When a parallel WSe$_{2}$ bilayer at 50% of the in-plane displacement from AbA BcB to AbA CaC (0.5 GPa out-of-plane compression, bottom-to-top site notation, anions capitalized) is calculated with rev-vdW-DF2 (remark: not checked against measurements; sensitive to the choice of valence shells), the energy (enthalpy) relative to AbA BcB stacking is 19.77 meV per unit cell and the interlayer spacing between the facing atomic planes is 3.234 Å. When a Ga atom (with a share of the trapped electrons; neighbours O at 1.86, 1.90 and 1.98 Å; nearest metal Ga at 2.40 Å; 2.73 Å from the defect) at interstitial H (charge -1; as a hydroxyl; nearest metals Ga at 2.5 Å, Ga at 2.5 Å, Ga at 2.6 Å, Ga at 2.7 Å and Ga at 2.7 Å) in Ga$_{2}$O$_{3}$ (amorphous) is calculated with HSE06 ΔSCF on r²SCAN geometries (remark: not checked against measurements; a learned potential made the glass; metals trap two of the electrons, and in HSE06 such forms are almost never as stable as charge +1; includes a lasting rearrangement of the glass; without the cell's charged background, about 0.2 eV higher per unit of positive charge), the core-level Ga 2p binding-energy shift (relative to its element's mean in the defect-free film) is -0.43 eV. We ran rev-vdW-DF2 on zinc-blende aluminium phosphide [F$\bar{4}$3m, no. 216] (remark: has imaginary modes) and found that its highest phonon frequency, without LO-TO splitting is 436 cm-1, its zero-point energy is 0.055 eV/atom and its vibrational entropy at 298 K per mole of formula units is 43.2 J/(mol K). When a Cl atom (in C3H7Cl2Si; bonded to Si, and to Cu of the surface) of reacted Si(nPr)Cl3 (split into C3H7Cl2Si (on Cu) and Cl (on Cu)) on bare Cu(111) surface (surface concentration Γ = 1.14 nm⁻²) is calculated with RPBE ΔSCF on r²SCAN+rVV10 geometries (remark: not checked against measurements; other products may be lower), the core-level Cl 2p3/2 binding-energy shift (relative to Cl bonded to Si in gaseous Si(nPr)Cl3, after adding the adsorbate-free surface's work function) is -2.44 eV. When Zr$_{2}$Al$_{4}$C$_{5}$ [R$\bar{3}$m, no. 166] (r²SCAN geometry) is calculated with r²SCAN + SOC, the product ρλ of resistivity and mean free path (constant mean free path, along a) is 30.2 ×10⁻¹⁶ Ω m², the product ρλ of resistivity and mean free path (constant mean free path, along c) is 115 ×10⁻¹⁶ Ω m² and the product ρλ of resistivity and mean free path (constant mean free path, from the conductivity's mean over directions) is 40.0 ×10⁻¹⁶ Ω m². We ran HSE06 (relaxed in HSE06) on amorphous indium gallium zinc oxide (In:Ga:Zn = 4:2:3 in atomic ratio) with interstitial chlorine (mean over sites, E$_{F}$ = E$_{c}$, versus ½Cl$_{2}$) (remark: a learned potential made the glass; not checked against measurements) and found that its formation energy (charge -1) is -0.71 eV. When the elementary step CH$_{2}$C(CH$_{2}$)NH* → CH$_{2}$C(CH$_{2}$)N* + H* on the Ni-terminated (100) surface of δ-Ni$_{2}$Si (axes b < a < c) is calculated with rev-vdW-DF2 (remark: not checked against measurements), the reaction energy (each species adsorbed separately) is 0.15 eV. We ran ωB97M(2)//PBE0-D3(BJ) on the gas-phase reaction NbCl4(NEtMe) → NbCl4 + NEtMe (remark: not checked against measurements) and found that its bond dissociation enthalpy at 298 K is 257.6 kJ/mol. When gaseous Fe(CO)4(py) (py: pyridine) is calculated with ωB97M-V//PBE0-D3(BJ), the ground-state spin multiplicity is 1. We ran r²SCAN+rVV10 on wurtzite GaN with In on 8.33% of the cation sites (stress-free, one quasi-random Ga44In4N48 cell, single domain) and found that its clamped-ion piezoelectric constant e33 is -0.86 C/m², its internal-strain part of the piezoelectric constant e33 is 1.71 C/m² and its clamped-ion elastic constant C33 is 449 GPa. We ran HSE06 on r²SCAN+rVV10 geometries on planar-constrained hexagonal h-AlN with 25% of the cations replaced by Y (fully relaxed Al$_{36}$Y$_{12}$N$_{48}$ supercell, one special quasi-random structure) (remark: not checked against measurements) and found that its energy relative to the wurtzite phase is 226.5 meV per formula unit. We ran r²SCAN on Cl on O's site in a stack of amorphous HfO2 and amorphous SiO2 between TiN(001) electrodes with 1.7 more O per nm² (2.4 Å from the electrode surface plane at interface 1 (a-HfO$_{2}$), coordinated by 2 Hf + 1 Ti, 8.6×10¹³ cm⁻²) (remark: one site in one model) and found that its number of Bader electrons that the electrode gains from the defect is 0.50, its length of the Cl atom's shortest bond, to Hf is 2.35 Å and its Bader charge of the Cl atom is -0.70 e. When the second transition state in the aqueous oxidation of the Si-H bond of Si(GeH3)(OH)2-H (a cluster model of SiGe) by H2O2 (3 further explicit waters, etchant at 1 mol/L, multistep oxidation; at this point: H-O forms, Si-H breaks, O-O breaks and H transfer) is calculated with ωB97M-V/SMD//B3LYP-D4, the Si-H Wiberg bond order (bond to the leaving group) is 0.56, the intrinsic atomic orbital charge on the central Si is 1.36 e and the intrinsic atomic orbital charge on the leaving H is -0.19 e. We ran ωB97M-V//ωB97X-D3(BJ) on gaseous Hf(NEtMe)3 (name: tris(ethylmethylamido)hafnium) and found that its Hf 5d share of the orbital emptied by vertical ionization is 51 %, its Hf 6s share of the orbital emptied by vertical ionization is 32 %, its share of the orbital emptied by vertical ionization that lies outside the free atoms' occupied shells is 8 % and its root-mean-square radius of the orbital emptied by vertical ionization is 1.8 Å. We ran HSE06 on r²SCAN geometries on an O atom (bonded to 1 Ga and 3 Zn; 3.94 Å from the defect) at interstitial H (charge +1; as a hydroxyl; nearest metals Zn at 2.3 Å, Zn at 2.4 Å, Zn at 2.5 Å, Zn at 2.8 Å and Zn at 3.2 Å) in amorphous GaZnO_x (Ga/Zn = 1/1) (remark: such values missed their lab check; a learned potential made the glass) and found that its quadrupole coupling C_Q of ¹⁷O is 2.09 MHz. We ran r²SCAN+rVV10//rev-vdW-DF2 on the surface step MoBr$_{4}$* + Si* ⟶ MoBr$_{3}$* + SiBr* on tetragonal MoSi$_{2}$(112) terminated by Si (remark: the same calculation in rev-vdW-DF2 missed its lab check; a lower path, on which other bonds change too, may exist) and found that its activation barrier from the separately adsorbed reactants is 1.28 eV. We ran PBEsol + defect scattering theory on interstitial Ni in NiSi2 [Fm-3m] (remark: not checked against measurements; the real crystal may never be dilute in its defects) and found that its residual resistivity in the dilute limit is 7.10 μΩ cm per at.%. We ran HSE06 on r²SCAN geometries on an O atom (bonded to 2 Ga and 1 Zn; 3.52 Å from the defect) at interstitial H (charge +1; as a hydroxyl; nearest metals Zn at 2.2 Å, Zn at 2.5 Å, Zn at 2.5 Å, In at 2.7 Å and Zn at 3.1 Å) in non-crystalline In–Ga–Zn oxide with [In]:[Ga]:[Zn] = 1:1:2 (remark: such values missed their lab check; a learned potential made the glass) and found that its quadrupole coupling C_Q of ¹⁷O is 4.66 MHz. We ran PBEsol at r²SCAN's lattice on a pair made of nitrogen on the oxygen site and oxygen on the nitrogen site in sinoite (disilicon dinitride oxide) (charge -2, C1 symmetry, atom: the defect's O, with 2 Si as neighbours) (remark: the structure may be metastable in r2SCAN) and found that its single-atom (Einstein) wavenumber (stiffest axis, with all other atoms held) is 546 cm-1. When the etch step *OH + *OH → *O + H2O(g) (H2O forming from OH and a neighbouring OH; once the site has reacted with 2 HF) on bare (100)-oriented MgO substrate (1.41 nm² supercell) is calculated with RPBE//r²SCAN+rVV10 (remark: not checked against measurements; a better way to the gas may need less), the desorption energy of the gaseous product is 0.98 eV. We ran r²SCAN-D4/SMD//B3LYP-D4 on hydrolytic cleavage of the germanium–silicon bond of the SiGe model compound GeH(SiH$_{3}$)$_{2}$-SiH$_{3}$ by H2O in an aqueous medium (direct reaction in pure water with no adduct, 3 more waters included explicitly, alternative to the lowest route found) (remark: this method missed its lab check; rough, as a constrained structure stands in for a saddle; ωB97M-V's barriers for Ge and SiGe are far above those from measured etch rates) and found that its Gibbs energy barrier at 25 °C (largest rise from the reactants or any minimum reached first) is 205.0 kJ/mol. We ran ωB97M-V/C-PCM//B3LYP-D4 on the aqueous oxidation of the Ge-H bond of Ge(GeH3)2F-H (a cluster model of germanium) by peracetic acid (3 further explicit waters, etchant at 1 mol/L, multistep oxidation) (remark: this method missed its lab check; B3LYP-D4 and ωB97M-V disagree, so the saddle may be misplaced; probably too high, as this functional overestimates saddles with a long O-O bond; ωB97M-V's barriers for Ge and SiGe are far above those from measured etch rates) and found that its Gibbs energy barrier at 25 °C (largest rise from the reactants or any minimum reached first) is 130.9 kJ/mol and its log10 of the Eyring rate per bond in s⁻¹ (25 °C, 1 mol/L of etchant) is -10.1. We ran r²SCAN-D4//ωB97X-D3(BJ) on dissociative ionization of gas-phase IrF(CO) by electron impact to give Ir(CO)⁺ + F + 2e⁻ (remark: not checked against measurements) and found that its thermochemical threshold energy at 0 K is 13.07 eV. We ran r²SCAN + Landauer transport on the (101) symmetric tilt grain boundary about the [010] axis in θ-CuAl$_{2}$, with S replacing Al (solute coverage 1.08 atoms/nm²) (remark: this method missed its lab check on pure metals' clean boundaries; a lower structure of the clean boundary exists; may not be converged) and found that its specific resistance added to the clean boundary's is 0.092 fΩ m², its specific resistance is 0.761 fΩ m², its mean electron reflection probability is 42.6 % and its Landauer conductance per area is 0.5604 ×10¹⁵ S/m².